DFT results

[LAK on r²SCAN geometries] InGaZnO4 (amorphous, quench rate = 270 K/ps), O atom (bonded to 1 In, 1 Ga and 1 Zn at 1.81 to 2.12 Å), defect-free, quenched sample 2 (remark: such values missed their lab check; a learned potential made the glass): ¹⁷O quadrupolar coupling constant C_Q = 4.94 MHz